monoclinic UTl2NaS4 (P2/m, no. 10)
functional: r²SCAN+rVV10
hole mass (at 4° from the normal to the ab plane): 0.47 m_e
hole mass (along b): 1.8 m_e
hole mass (at 4° from a): 4.5 m_e

triclinic Mn6O5F7 (P1, no. 1)
functional: r²SCAN+U
hole mass (at 6° from [110]): 1.4 m_e
hole mass (at 5° from [1−10]): 7.1 m_e

orthorhombic Be2KAsH2 (Cmcm, no. 63)
functional: r²SCAN
hole mass (along a): 0.49 m_e
hole mass (along c): 1.6 m_e
hole mass (along b): 1.8 m_e

monoclinic AgCeCsSe3 (P21/m, no. 11)
functional: r²SCAN+rVV10
hole mass (along b): 0.53 m_e

Ag2AlSbS4 (P1)
functional: r²SCAN
hole mass (at 16° from [1−1−1]): 0.77 m_e
hole mass (at 18° from the normal to the bc plane): 1.3 m_e
hole mass (at 9° from [01−1]): 2.4 m_e

Lu3BiO3 (C2/m)
functional: r²SCAN
hole mass (along b): 0.094 m_e
hole mass (at 13° from the normal to the ab plane): 1.7 m_e
hole mass (at 13° from a): 15 m_e

orthorhombic cobalt diarsenide (Pbca, no. 61)
functional: r²SCAN
hole mass (along c): 0.60 m_e
hole mass (along a): 0.86 m_e
hole mass (along b): 1.4 m_e

triclinic CoH10P4O16 (P-1, no. 2)
functional: r²SCAN+U+rVV10
hole mass (at 16° from [110]): 25 m_e
hole mass (at 19° from a): 37 m_e

monoclinic MnSr2BaBr8 (P2/m, no. 10)
functional: r²SCAN+U+rVV10
hole mass (at 8° from [101]): 1.1 m_e
hole mass (at 6° from [10−1]): 14 m_e
hole mass (along b): 19 m_e

tetragonal BST50 (I4mm, no. 107)
functional: r²SCAN
hole mass (in the ab plane): 1.0 m_e
hole mass (along c): 40 m_e

rhombohedral Np3LaRb4S8 (R-3m, no. 166)
functional: r²SCAN+rVV10
hole mass (in the ab plane): 1.1 m_e
hole mass (along c): 19 m_e

trigonal potassium hexafluoroplatinate(IV) (P-3m1, no. 164)
functional: r²SCAN
hole mass (in the ab plane): 9.3 m_e
hole mass (along c): 6.4 m_e